tetragonal Sr$_{8}$Bi$_{5}$Cl (I-4) by r2SCAN shifted to the HSE06 gap with spin–orbit coupling -> ordinary refractive index at 589 nm 3.53, n (E ∥ c, λ = 589 nm) 3.57
CrTiF5 (chromium titanium fluoride) (C2/m, #12) by r2SCAN+U -> ΔE$_{hull}$ 17 meV atom⁻¹, theoretical density 3.20 g/cm^3